a 4-atom Ta cluster on bare TiN(111), ending in Ti, lowest form found, unreacted with the surface by RPBE (remark: the same calculation in r2SCAN+rVV10 missed its lab check; the program warned about an electronic state; the slab's magnetism may be an artefact) => energy gain per atom on clustering of isolated adatoms (positive if clustering is favorable) 0.98 eV, ΔE for detaching one adatom to infinite separation on the surface 1.34 eV
2-atom Mo cluster on H-passivated Si(111) with one H per surface Si atom, lowest-energy structure found, surface reactions included by r2SCAN+rVV10 (remark: this method missed its lab check; it reacts with the surface, and a lower structure may well be missing) => energy gain per atom on clustering of isolated adatoms (positive if clustering is favorable) 0.62 eV, E_f/atom, referenced to the bulk metal 2.95 eV, per-atom atomisation energy of the adsorbed cluster into gas-phase atoms, leaving the clean slab 3.03 eV